DFT results

(10$\bar{1}$0) MgAl surface (R$\bar{3}$m), 6.1 Å film by MACE-MPA-0 (machine-learned potential) => E$_{surf}$ 0.7 J m-2
(1 0 0) tetragonal lanthanum vanadate surface (I4$_{1}$/amd), 11.3 Å film by DFT-PBE => E$_{surf}$ 0.4 J m-2
(10$\bar{1}$0) WMo$_{2}$ surface (P$\bar{3}$m1), 15.4 Å film by DFT-PBE (remark: doubtful: it includes the strain energy of another functional's geometry) => E$_{surf}$ 3.0 J m-2
(1 1 1) gamma-iron disilicide surface, 6.2 Å film by RPBE (remark: doubtful: it includes the strain energy of another functional's geometry) => E$_{surf}$ 1.2 J m-2
(0 1 0) HfSnO$_{4}$ surface (Cmmm), 6.8 Å film by PET-OMat-S (machine-learned potential) => E$_{surf}$ 0.9 J m-2
(1 0 0) ScNbB$_{2}$ surface (Pmn2$_{1}$), 9.5 Å film by DFT (LDA) (remark: doubtful: it includes the strain energy of another functional's geometry) => E$_{surf}$ 3.0 J m-2
(0 1 0) CoNiB$_{2}$ surface (Amm2), 7.2 Å film by PET-OMat-S (machine-learned potential) => E$_{surf}$ 2.7 J m-2
(1 0 0) ThCu$_{2}$Si$_{2}$ surface (I4/mmm), 4.1 Å film by DFT-PBEsol => E$_{surf}$ 1.8 J m-2
(1 0 0) GeZrO$_{4}$ surface (Cmmm), 9.8 Å film by rigid-ion Morse (force field) => E$_{surf}$ 2.3 J m-2
(11$\bar{2}$0) AgAl surface (R$\bar{3}$m), 10.2 Å film by PBE+D3(BJ) (remark: doubtful: it includes the strain energy of another functional's geometry) => E$_{surf}$ 1.4 J m-2
(11$\bar{2}$0) GaAlSbBi surface (R3m), 6.7 Å film by DFT-PBEsol (remark: doubtful: it includes the strain energy of another functional's geometry) => E$_{surf}$ 0.5 J m-2
(0 0 1) α-Bi$_{2}$Pd surface, 11.2 Å film by DFT-PBE => E$_{surf}$ 0.4 J m-2
(0 0 1) S-MgCuAl$_{2}$ surface, 14.1 Å film by PET-OMat-S (machine-learned potential) => E$_{surf}$ 1.4 J m-2
antifluorite Mg2Sn (Fm-3m), (111) surface, 3.9 Å film by DFT-PBE => E$_{surf}$ 0.5 J m-2
(1 1 0) AgCuAl$_{2}$ surface (P4mm), 5.9 Å film by EAM (force field) => E$_{surf}$ 1.1 J m-2
WMoN2 (Imm2), (100) surface, 8.6 Å film by PET-OMAD-S (machine-learned potential) => E$_{surf}$ 2.0 J m-2
(1 0 0) In$_{5}$AsSb$_{4}$ surface (I$\bar{4}$m2), 4.7 Å film by DFT-r2SCAN (remark: doubtful: it includes the strain energy of another functional's geometry) => E$_{surf}$ 0.4 J m-2
(0 0 1) SnGeO$_{4}$ surface (I4$_{1}$/a), 10.7 Å film by DFT-r2SCAN => E$_{surf}$ 0.7 J m-2
CaGe2 (P-3m1), (11-20) surface, 6.1 Å film by DFT-PBE => E$_{surf}$ 0.7 J m-2
(0 1 0) CrVP$_{2}$ surface (Imm2), 9.4 Å film by WC (remark: doubtful: it includes the strain energy of another functional's geometry) => E$_{surf}$ 2.8 J m-2
(10$\bar{1}$1) hcp yttrium surface (P6$_{3}$/mmc), 13.6 Å film by DFT-PBE (remark: doubtful: it includes the strain energy of another functional's geometry) => E$_{surf}$ 1.0 J m-2
(11$\bar{2}$0) WMoSb$_{2}$ surface (P$\bar{6}$m2), 3.6 Å film by PET-OMat-S (machine-learned potential) => E$_{surf}$ 1.3 J m-2
NiWO4 (P2/c), (001) surface, 7.3 Å film by DFT-PBEsol (remark: not the ground state) => E$_{surf}$ 1.4 J m-2
Ga (Cmce), (010) surface, 11.6 Å film by MS2 (remark: doubtful: it includes the strain energy of another functional's geometry) => E$_{surf}$ 1.0 J m-2 [observed: Ga (Cmce): mean surface energy = 0.767 J/m² (283 to 293 K)]
scandium oxide (Sc$_{2}$O$_{3}$) (R$\bar{3}$c), (10$\bar{1}$1) face, 8.8 Å film by DFT-PBEsol => E$_{surf}$ 1.8 J m-2
paratellurite (tellurium dioxide), (0 0 1) face, 7.4 Å film by MACE-MPA-0 (machine-learned potential) => E$_{surf}$ 0.2 J m-2
K5Cl3Br2 (R-3m), (11-20) surface, 4.5 Å film by PET-MAD-S 1.6+D3(BJ) (machine-learned potential) => E$_{surf}$ 0.3 J m-2
(0 0 1) CrB-type calcium monosilicide surface (Cmcm), 7.8 Å film by optB88-vdW (remark: doubtful: it includes the strain energy of another functional's geometry) => E$_{surf}$ 1.0 J m-2
Fe2PtPd (I4/mmm), (100) surface, 3.8 Å film by EAM (force field) => E$_{surf}$ 2.2 J m-2
(11$\bar{2}$0) CdSiNSb surface (P3m1), 5.9 Å film by DFT-r2SCAN => E$_{surf}$ 0.5 J m-2
(0001) α-quartz germanium dioxide surface, 7.6 Å film by DFT-PBE => E$_{surf}$ 0.9 J m-2
Y2ScInN4 (P4mm), (110) surface, 4.7 Å film by DFT-PBEsol => E$_{surf}$ 1.0 J m-2